Within PBE+D3(BJ), an atomically thin sheet of ordered HfS<sub>0.5</sub>SeTe<sub>0.5</sub> (space group Pm) (1-layer) is found to have a cleavage energy E<sub>cl</sub> of 0.4 J/m².
CoPt<sub>2</sub>Ni (space group Cmmm) was studied in PBEsol, where its magnetic moment per atom equals 0.8 μB/atom.
HfTaSi (space group Fmmm) was studied in PBE, where its near-Fermi-level density of states (DOS, window half-width ≈ 0.4 eV) equals 0.534 states/eV per atom.
Within LDA, Hf<sub>3</sub>C<sub>2</sub>N (space group I4/mmm) is found to have a near-Fermi-level density of states (DOS, window half-width ≈ 0.4 eV) of 0.205 states/eV per atom.